{"compound": "TaGeSi", "space_group": "Fdd2, orthorhombic", "system": "+1% uniaxial strain along [100]", "method": "SCAN", "density of states within about 0.2 eV of the Fermi level [states/eV per atom]": 0.277}
{"compound": "TiSTe", "system": "2D form, +3% uniaxial strain along a shortest lattice vector, other dimensions held", "method": "DFT (PBE)", "remark": "doubtful", "density of states within about 0.2 eV of the Fermi level [states/eV per atom]": 0.303}
{"compound": "PdFe2Co", "space_group": "P-6m2, hexagonal", "method": "DFT (LDA)", "density of states within about 0.2 eV of the Fermi level [states/eV per atom]": 1.250, "mean Fermi velocity [10⁵ m/s]": 2.289, "spin polarisation near the Fermi level [%]": -63.02, "largest spin moment on one atom [μB]": 2.601}
{"compound": "WNbSTe3", "system": "2D form", "method": "DFT (r2SCAN)", "density of states within about 0.2 eV of the Fermi level [states/eV per atom]": 0.399}